Calculated properties

HSE06 predicts that chalcopyrite CdGeAs2 (I-42d, tetragonal) has an atomic volume of 25.3 Å^3/atom.

r²SCAN, from the Fermi surface gives Ho5S7 (C2/m, monoclinic) a mean intraband plasma frequency of 2.23 eV.